Simulation summary

- aqueous cleavage of the Si-O bond of Si(CH3)3-OSi(OH)3 (a cluster model of a silylated oxide or low-k film) by water (helped by NH4⁺), 3 further explicit waters, etchant at 1 mol/L, direct path with no adduct: PBE0-D3(BJ)/SMD//B3LYP-D4 (remark: this method missed its lab check; the change with temperature is unreliable) log10 of the Eyring rate per bond in s⁻¹ (80 °C, 1 mol/L of etchant) -8.0
- the aqueous cleavage of the Ga-Sb bond of Ga(OH)2(H2O)-SbH2 (a cluster model of GaSb) by acid hydrolysis with H3O⁺, 3 further explicit waters, etchant at 1 mol/L, hydrolysis: LC-ωPBE-D3(BJ)/SMD//B3LYP-D4 (remark: this method missed its lab check; the change with temperature is unreliable; the metal has fewer neighbors than in many solids, so may react far more easily than its film; the metal may hold too few waters; ωB97M-V's barriers on metals are below measured ones) log10 of the Eyring rate per bond in s⁻¹ (80 °C, 1 mol/L of etchant) 1.1, log10 of the Eyring rate per bond in s⁻¹ (160 °C, 1 mol/L of etchant) 1.3